Simulation summary

Calculations on a 2D slab of GeSe2 with r²SCAN yield an ionization potential of 5.9 eV. Calculations on a sheet of GaSe with PBE+SOC yield an ionization potential of 5.8 eV. With PBE0@PBE, we obtain for a 2D slab of InS (cell parameters taken from InSe) an ionization potential of 6.4 eV. With PBEsol, we obtain for a 2D slab of ZrSnS4 (uniaxially strained in-plane by +2%, normal to a shortest lattice vector) an ionization potential of 6.4 eV. With MS2, we obtain for a 2D slab of LaLuGeI2 (remark: doubtful) an ionization potential of 4.6 eV. Calculations on a 2D slab of BiSbSe3 (biaxial in-plane strain ε = +1.2%) with WC yield an ionization potential of 5.6 eV. Calculations on a 2D slab of ordered Hf0.5Ti0.5AsBr (biaxial in-plane strain ε = +4%) with PBE+U (remark: doubtful) yield an ionization potential of 5.4 eV. With AM05, we obtain for a 2D slab of ordered Cd0.75Zn0.25F2 an ionization potential of 8.6 eV. Calculations on a 2D slab of LuTlAsCl with PBE+D3(BJ) (remark: doubtful) yield an ionization potential of 4.9 eV. Calculations on a 2D slab of ordered AlTe0.5Se0.5 with PBEsol+D3(BJ) (remark: doubtful) yield an ionization potential of 5.1 eV. Calculations on a 2D slab of VS2 with r²SCAN yield an ionization potential of 5.8 eV. Calculations on a 2D slab of PbO with HSE06@PBE yield an ionization potential of 5.5 eV. With RPBE, we obtain for a 2D slab of ordered W0.5Mo0.5Se2 an ionization potential of 5.1 eV. Calculations on a 2D slab of BiTeI with PBEsol (remark: doubtful) yield an ionization potential of 5.6 eV. Calculations on a 2D slab of CrSnTe3 with HSE03 yield an ionization potential of 5.0 eV. With HSE06@PBE, we obtain for a 2D slab of ordered Sn0.5Ge0.5Sb2Te4 (remark: doubtful) an ionization potential of 5.2 eV. Calculations on a 2D slab of InTe with PBE yield an ionization potential of 5.3 eV. With PBE, we obtain for a 2D slab of AsCl3 an ionization potential of 7.3 eV. Calculations on a sheet of Zr2S3Se with PBE yield an ionization potential of 6.1 eV. Calculations on a 2D slab of ordered Hf0.5Ti0.5S2 (biaxial in-plane strain ε = +3%) with vdW-DF-cx yield an ionization potential of 6.2 eV. Calculations on a 2D slab of ZrSn3S8 (biaxial in-plane strain ε = +2.4%) with PBEsol yield an ionization potential of 6.7 eV. With TPSS, we obtain for a 2D slab of ScGe2SbS5 (biaxial in-plane strain ε = +2%) (remark: doubtful) an ionization potential of 6.6 eV. With PBE, we obtain for a sheet of ZnTeO4 (on the lattice of ZnWO4) an ionization potential of 7.9 eV. With PBEsol, we obtain for a 2D slab of InSbTe3 (biaxial in-plane strain ε = -2%) (remark: doubtful) an ionization potential of 4.6 eV. With HSEsol, we obtain for a sheet of In2SeS an ionization potential of 6.7 eV. Calculations on a sheet of SnSc2Se4 with r²SCAN+rVV10 (remark: doubtful) yield an ionization potential of 5.6 eV. Calculations on a sheet of BSb (-1% biaxial strain in its plane) with PBEsol yield an ionization potential of 4.5 eV. With HSEsol, we obtain for a 2D slab of SnSSe (remark: doubtful) an ionization potential of 6.1 eV. Calculations on a sheet of SnPtSe4 (+0.5% biaxial strain in its plane) with HSE06@PBE yield an ionization potential of 6.0 eV. With HSEsol, we obtain for a 2D slab of GeSc2Se2Te2 (remark: doubtful) an ionization potential of 6.1 eV. Calculations on a 2D slab of ordered InTe0.5Se0.5 with PBEsol (remark: doubtful) yield an ionization potential of 5.6 eV. Calculations on a sheet of Sb2STe2 (+1.5% biaxial strain in its plane) with PBE+D3 (remark: doubtful) yield an ionization potential of 6.3 eV.